{"formula": "intermetallic IrAl", "sg": "Pm-3m", "case": "Au diffusion by exchange with a vacancy, occupying the Al lattice site, associated with a missing Al atom", "xc": "r2SCAN meta-GGA", "Bader charge of Au (at the transition state) [e]": -0.20, "magnetic moment of Au (at the transition state) [μB]": 0, "relaxation volume (at the transition state) [Å³]": 7.6, "shortest Au-Ir distance (at the transition state) [Å]": 2.46}